Simulation summary

At the PBE+D3(BJ) level, TlGaSeTe (#156) (-3.6% biaxial strain parallel to (0001), zero out-of-plane strain) (remark: doubtful) shows a largest Tl–ligand distance in the first coordination shell of 2.852 Å.